First-principles data

CdIn$_2$SnAsP$_3$ (Cm) | PET-OMat-S (machine-learned potential) | formation energy: -0.2 eV per atom
SrAgIn$_2$Sn (100) (I4mm), 6.9 Å slab | BEEF-vdW | density of states within about 0.2 eV of the Fermi level: 0.433 states/eV per atom
ordered Mg$_{0.5}$Cd$_{0.5}$Zn$_2$P$_2$ (C2/m) | DFT (PBEsol) | bulk modulus: 81 GPa
W5MoNi2 (P-4m2) | DFT (r2SCAN) | density of states within about 0.4 eV of the Fermi level: 1.009 states/eV per atom | shear modulus (Hill average): 133.0 GPa | Young's modulus (Hill average): 346.2 GPa | elastic constant C11: 573.7 GPa | elastic constant C12: 147.3 GPa | elastic constant C13: 150.1 GPa
ordered YTe$_{0.5}$Se$_{0.5}$ (11-20) (P6$_3$/mmc), 8.2 Å slab | DFT (PBEsol) | surface energy: 1.0 J/m²
Rb$_4$Cu$_3$AuO$_8$ (Cm) | DFT (r2SCAN) | formation energy: -1.1 eV per atom
Sc$_3$CuAl$_2$ (P4/mmm) | HSE12s | density of states within about 0.4 eV of the Fermi level: 0.475 states/eV per atom | shear modulus (Hill average): 52.00 GPa | Young's modulus (Hill average): 129.0 GPa | elastic constant C11: 132.8 GPa | elastic constant C12: 46.95 GPa | elastic constant C13: 69.51 GPa
VRh2Ga (I4/mmm), Fe substituting for Rh, 1 in 16 | DFT (PBEsol) | substitution energy: 0.7 eV
Hf$_2$ZrScAl$_6$ (C2) | DFT (PBEsol) | formation energy: -0.4 eV per atom
La6RhSb2 (P31m) | DFT (r2SCAN) | density of states within about 0.4 eV of the Fermi level: 1.180 states/eV per atom
L12 Ni$_3$Ge (Pm-3m), Sb$_{\mathrm{Ni}}$, doped with 16.7% antimony | HISS | density of states within about 0.4 eV of the Fermi level: 0.360 states/eV per atom
Zr$_2$Se (P6$_3$/mmc) | hybrid DFT (HSE06) | density of states within about 0.4 eV of the Fermi level: 0.442 states/eV per atom
TiIrCoSi (F-43m) | DFT (r2SCAN) (remark: not the ground state) | largest spin moment on one atom: 1.655 μB
Fe$_2$Al (001) (I4$_1$/amd), 22.3 Å slab | DFT (r2SCAN) | work function: 4.6 eV
ZrIn$_2$Al (I4/mmm), Si$_{\mathrm{Al}}$, 1 out of 9 | r2SCAN+SOC | density of states within about 0.4 eV of the Fermi level: 0.280 states/eV per atom
TiCoGeSi (Pmn2$_1$) | DFT (PBEsol) | density of states within about 0.2 eV of the Fermi level: 0.546 states/eV per atom
Rb$_3$As$_2$ (110) (C2/c), 12.6 Å slab | N12 | density of states within about 0.2 eV of the Fermi level: 0.946 states/eV per atom
BaAgO$_2$ (P4/mmm), neutral V$_{\mathrm{Ba}}$, 32-atom supercell, referenced to the pure elements | WC (remark: doubtful: it includes the strain energy of another functional's geometry) | formation energy: 8.3 eV
Fe$_2$Pt, film with its surfaces parallel to the (001) planes, ca. 11 Å thick, outermost iron exchanged for nickel | DFT (r2SCAN) | net magnetic moment: 1.8 μB per atom
HfTe (P-6m2), (11-20) surface, 9.2 Å film | hybrid DFT (HSE06) | work function: 3.6 eV
Be2SnGeAs4 (I-4), Si substituting for Ge, 1 in 4 | r2SCAN+rVV10 | substitution energy: -0.2 eV
FeCo$_6$Ga$_3$ (010) (P2$_1$/m), 8.0 Å slab | vdW-DF-cx (remark: doubtful: it includes the strain energy of another functional's geometry) | surface energy: 2.2 J/m²
HfTi$_2$SiC$_4$ (11-20) (P3m1), 6.7 Å slab | HISS (remark: doubtful: it includes the strain energy of another functional's geometry) | surface energy: 2.0 J/m²
FeAs$_4$ (C2/m), C$_{\mathrm{As}}$ (next to 3 As and 1 Fe), 1 out of 24 | hybrid DFT (HSE06) | theoretical widest gap near the Fermi level: 0.349 eV | theoretical gap between filled and empty levels: 0.000 eV